Computed values

When HoIr2Si2 (space group I4/mmm, #139) is calculated with DFT (r2SCAN) (remark: 4f moments left out), the total magnetic moment per atom is 0.00 μB per atom.
We ran DFT-PBE on ScMgRuRh (space group F-43m, #216) and found that its total magnetic moment per atom is 0.00 μB per atom.
When Zr3TiCu2 (space group P4mm, #99) is calculated with DFT (r2SCAN), the total magnetic moment per atom is 0.00 μB per atom.
We ran DFT (r2SCAN) on HfSn2O6 (space group Pnnm) and found that its total magnetic moment per atom is 0.00 μB per atom.
When Tl2HgF6 (space group R-3m) is calculated with DFT (r2SCAN), the total magnetic moment per atom is 0.00 μB per atom.
When NiMnF6 (space group Fm-3m, #225) is calculated with hybrid DFT (HSE06), the total magnetic moment per atom is 0.62 μB per atom. In experiments on NiMnF6 (phase not stated), the saturation moment per atom is 0.569 μB (4.2 K).
When NiPd2Pt (space group I4/mmm) is calculated with DFT-PBE, the total magnetic moment per atom is 0.48 μB per atom.
When RbAgMn3Se4 (space group Cmm2, #35) is calculated with r2SCAN+rVV10, the total magnetic moment per atom is 0.00 μB per atom.